Simulation summary

compound & space group & system & theory & result \\
\hline
PdSn$_{3}$Sr$_{2}$ & Fmmm & point defect $\mathrm{Li_{Pd}}$, on 1 of 4 sublattice sites & rSCAN & electronic density of states near the Fermi level (within about 0.4 eV) 0.401 states/eV per atom \\
AsCuPd$_{5}$ & P4/mmm & point defect $\mathrm{Al_{As}}$, on 1 of 4 sublattice sites & hybrid DFT (HSE06) & electronic density of states near the Fermi level (within about 0.4 eV) 0.336 states/eV per atom \\
S$_{4}$SnV & Imma & neutral point defect $\mathrm{Sn_{V}}$, 36-atom supercell & DFT-LDA & electronic density of states near the Fermi level (within about 0.4 eV) 0.446 states/eV per atom; spin polarization near the Fermi level 28.84 %; net spin magnetization integrated over the cell 3.518 μ_B; maximum local spin moment 0.997 μ_B \\
CCoLa$_{2}$Mg & P4/mmm & point defect $\mathrm{Fe_{Co}}$, on 1 of 6 sublattice sites & DFT (PBEsol) & electronic density of states near the Fermi level (within about 0.4 eV) 0.675 states/eV per atom \\
La$_{2}$Mg$_{6}$Si$_{3}$ & P31m & neutral point defect $\mathrm{V_{La}}$, 66-atom supercell & AM05 & electronic density of states near the Fermi level (within about 0.4 eV) 0.319 states/eV per atom \\
FeNi$_{5}$PdPt & Amm2 & point defect $\mathrm{Zn_{Pt}}$, on 1 of 4 sublattice sites & DFT (PBEsol) & electronic density of states near the Fermi level (within about 0.4 eV) 1.128 states/eV per atom; net spin magnetization integrated over the cell 25.38 μ_B; maximum local spin moment 2.998 μ_B \\
Ca$_{4}$NPd$_{2}$ & I4/mmm & neutral point defect $\mathrm{V_{N}}$, 35-atom supercell & DFT (PBEsol) & electronic density of states near the Fermi level (within about 0.4 eV) 0.466 states/eV per atom \\
AlGaHf$_{10}$Zn$_{4}$ & Cmmm & - & DFT (r2SCAN) & electronic density of states near the Fermi level (within about 0.4 eV) 0.765 states/eV per atom; energy relative to the composition-weighted average of Hf$_{5}$Zn$_{2}$Al and Hf$_{5}$Zn$_{2}$Ga in their I4/mmm forms 0.479 meV per atom \\